First-principles data

* bixbyite indium oxide (space group Ia-3), Hg atom occupying an In lattice site, charge 0, spin 1/2, on the In site with 6 O at a mean 2.19 Å, about C2 symmetry, nucleus: In with 6 O at 2.14 to 2.23 Å, 4.35 Å from the atom with the most spin, mean of 2 alike: DD-PBE0 on HSE06 geometries indium-115 quadrupole coupling constant eQV_zz/h -138 MHz, integrated spin magnetization in the atom's Voronoi volume -0.002 electrons